Simulation summary

Q: What does HSE06 give for a substitutional Y impurity at the Zr site (Y_Zr) in zircon-type ZrSiO4 (charge +1, spin 1, about C1 symmetry, nucleus: Zr with 8 O at 2.06 to 2.31 Å, 7.08 Å from the atom with the most spin) (remark: the isotropic part is numerically unsure by about 3 MHz; the isotropic part lacks core polarization)?
A: The ⁹¹Zr Fermi contact term A_iso is 5.91 MHz.

Task: estimate the HSE06 result for F on O's site next to Y on Zr's site in monoclinic ZrO2 (P21/c) (charge -1, spin 1/2, on the O site with 3 Zr at a mean 2.09 Å, about C1 symmetry, nucleus: Zr with 7 O at 2.05 to 2.30 Å, 3.31 Å from the atom with the most spin) (remark: hardly checked against measurements for such a metal; much of the isotropic part may be the PAW potential's error; the isotropic part is numerically unsure by about 3 MHz; the orbital term is left out, and may be large; the isotropic part lacks core polarization).
Answer: ⁹¹Zr Fermi contact term A_iso 10.3 MHz

Task: estimate the HSE06 result for Ca on Hf's site next to Zr on Hf's site in monoclinic HfO2 (P21/c) (charge -1, spin 1/2, about C1 symmetry, nucleus: Zr with 7 O at 1.95 to 2.30 Å, part of the defect, 3.83 Å from the atom with the most spin) (remark: this charge is never the stable one; the isotropic part is numerically unsure by about 3 MHz; the isotropic part lacks core polarization).
Answer: ⁹¹Zr Fermi contact term A_iso 0.11 MHz

Q: What does r2SCAN on HSE06 geometries give for the Si-C pair (Si_Hf–C_O) in ordered Hf0.5Zr0.5O2 (Pc) (polar orthorhombic phase, Hf and Zr in alternate (001) planes, charge +1, spin 1/2, on the O site with 2 Hf and 1 Zr at a mean 2.11 Å, about C1 symmetry, nucleus: Zr with 7 O at 2.02 to 2.87 Å and 1 C at 2.45 Å, 2.45 Å from the atom with the most spin) (remark: the isotropic part is numerically unsure by about 3 MHz; the isotropic part lacks core polarization; in a test radical the isotropic part was over 25% off the all-electron value)?
A: The ⁹¹Zr Fermi contact term A_iso is 16.2 MHz.

Task: estimate the HSE06 result for the Zr-C pair (Zr_Al–C_O) in α-aluminum oxide (charge 0, spin 1/2, about C1 symmetry, nucleus: Zr with 5 O at 2.00 to 2.18 Å and 1 C at 2.04 Å, part of the defect, 2.04 Å from the atom with the most spin) (remark: the isotropic part is numerically unsure by about 3 MHz; the isotropic part lacks core polarization).
Answer: ⁹¹Zr Fermi contact term A_iso -181 MHz

Q: What does r2SCAN on HSE06 geometries give for Zr on Al's site next to interstitial H in wurtzite AlN (P63mc) (charge -1, spin 1/2, about Cs symmetry, nucleus: Zr with 1 H at 1.85 Å and 5 N at 2.09 to 2.81 Å, part of the defect and with the most spin) (remark: hardly checked against measurements for such a metal; much of the isotropic part may be the PAW potential's error; the isotropic part is numerically unsure by about 3 MHz; the orbital term is left out, and may be large; the isotropic part lacks core polarization; in a test radical the isotropic part was over 25% off the all-electron value)?
A: The ⁹¹Zr Fermi contact term A_iso is 43.9 MHz.